RuO* on N-precovered Ru(0001), 5.9 N nm⁻², lateral cell area: 1.02 nm² by r2SCAN+rVV10//rev-vdW-DF2 (remark: the same calculation in rev-vdW-DF2 missed its lab check on clean surfaces) → E_form (ref. Ru(s), H2O(g), H2(g)) 1.52 eV, change in adsorbate binding energy from the clean surface (positive = weakened, negative = strengthened) 0.22 eV
aqueous [Ta(CH3O3S)(OH)4(H2O)], octahedral, singlet, ligand bound by 1 sulfuryl O; ligand, in any protonation state: methanesulfonate by ωB97M-V/SMD//B3LYP-D4 with 12 explicit outer waters → summed IAO partial charge of the outer waters 0.24 e
SiO2 (amorphous, Si-CH3 coverage 4.1 nm⁻²), C atom (in a molecule with no bond to the surface; bonded to H, 2 C and Zr; one of 5 alike) of intact adsorbed ZrCp(NMe2)3, adsorption density 0.69 nm⁻² by r2SCAN ΔSCF on r2SCAN+rVV10 geometries (remark: its lab check passed, but had no case like this; one small patch, and a learned potential made the glass) → C 1s binding energy (referenced to the vacuum level of the adsorbate-free surface, calibrated to one measured line) 289.00 eV
extra hydrogen atom in an interstitial position near the Al2O3/SiC(0001) boundary (4H polytype), 2.5 Å into the 4H-SiC from interface 1, the Si face, (0001), of 4H-SiC against Al2O3, bonded to 1 C + 1 Si at charge +1, bonded to 3 Si at charge -1 by hybrid DFT (HSE06) (remark: one site in one model; this method missed its lab check) → isotropic part of the 1H hyperfine tensor at the atom with the largest spin, charge state 0 1048.2 MHz
gas-phase EI fragmentation GaF(OH)2 + e⁻ → [Ga(OH)2]⁺ + F + 2e⁻ by r2SCAN-D4//ωB97X-D3(BJ) (remark: not checked against measurements) → thermodynamic energy threshold E_thr at 0 K 13.14 eV
a single Hf adatom on monolayer MoS2 by rev-vdW-DF2 (remark: the same calculation in r2SCAN+rVV10 missed its lab check on barriers; the adatom is metastable, as it's lower once it enters or rearranges the surface; it may sink or react before it hops; assumes that the spin changes freely along the path) → Ea for hopping along the fast-diffusion direction 0.707 eV
amorphous indium gallium zinc oxide with an atomic ratio of In:Ga:Zn = 5:1:6, H atom (neighbours Zn at 1.74 Å (which has 4 O); nearest O at 2.26 and 2.46 Å) at interstitial H (charge 0; as H on metal; nearest metals Zn at 1.7 Å, In at 2.5 Å, Zn at 3.1 Å, In at 3.1 Å and In at 3.3 Å) by LAK on r2SCAN geometries (remark: a learned potential made the glass; the structure isn't a minimum in HSE06; this form is never the stable one in HSE06) → A_iso(¹H) 797 MHz, A_min(¹H) (hyperfine principal value of smallest magnitude) 794 MHz, A_mid(¹H) (hyperfine principal value of intermediate magnitude) 796 MHz, largest-magnitude eigenvalue of the ¹H hyperfine matrix 800 MHz
In-Zn-O in the amorphous phase (In:Zn at. ratio 1:2), In atom (neighbours O at 2.06, 2.23, 2.23, 2.25, 2.26 and 2.38 Å; nearest metal Zn at 3.00 Å; 2.68 Å from the defect) at interstitial H (charge 0; as H on metal; nearest metals Zn at 1.7 Å, Zn at 1.8 Å, In at 2.3 Å, In at 2.7 Å and Zn at 3.5 Å) by DFT (r2SCAN) (remark: a learned potential made the glass; this method's Ga and In couplings were 30 to 70% too small in two measured radicals; the isotropic part lacks core polarization; this form is never the stable one in HSE06) → A_iso(¹¹⁵In) -40.1 MHz, ¹¹⁵In HFCC (smallest-magnitude principal component) -39.3 MHz, intermediate-magnitude principal value of the ¹¹⁵In hyperfine tensor -40.2 MHz, largest-magnitude eigenvalue of the In-115 hyperfine matrix -40.7 MHz
a (001) superlattice of perovskite SrTiO3 and LaAlO3, 2 and 2 cation planes in turn, stress-free, space group P4bm, pseudocubic axes a ≤ b by PBEsol on r2SCAN+rVV10 geometries (remark: not checked against measurements) → mean Born dynamical charge of titanium in the a direction 6.92 e, ⟨Z*bb⟩ of Ti 6.92 e, site-averaged BEC of Ti along c 5.30 e, mean Born dynamical charge of aluminum in the a direction 2.94 e, ⟨Z*bb⟩ of Al 2.94 e, site-averaged BEC of Al along c 3.49 e
an isolated pair of neutral Zn and Te atoms, lowest electronic state found, relative to the separate atoms by scalar-relativistic PBE0 (remark: not checked against measurements) → interaction energy at a separation of 1.3 Å 41.43 eV, interaction energy at a separation of 1.4 Å 26.50 eV, interaction energy at a separation of 1.5 Å 16.79 eV, interaction energy at a separation of 1.6 Å 10.37 eV, interaction energy at a separation of 1.8 Å 3.297 eV, interaction energy at a separation of 2 Å 0.316 eV
*Rh(CH2CHCH2)3 → *Rh(CH2CHCH2)2(CH2CHCH) + *H on Rh(111) predosed with hydrogen to 12.7 atoms nm⁻², lateral cell area: 1.57 nm² by r2SCAN+rVV10//rev-vdW-DF2 (remark: the same calculation in rev-vdW-DF2 missed its lab check on clean surfaces' barriers; any barrier to entering the layer is left out; the slab's lower magnetic state isn't used) → saddle-point energy with respect to the gaseous reactant -0.83 eV
the reaction Si2H6* → 2 SiH3* on Si-terminated TiSi(210) (axes b < c < a) by RPBE//rev-vdW-DF2 → saddle-point energy with respect to the gaseous reactant -0.32 eV